Q: What does DFT (LDA) give for neutral In on the Sb site (InSb) in Ti4InSbN2 in P-6m2 (32-atom host supercell, chemical potentials taken from the elemental phases) (remark: doubtful: it includes the strain energy of another functional's geometry)?
A: The E_form is -0.1 eV.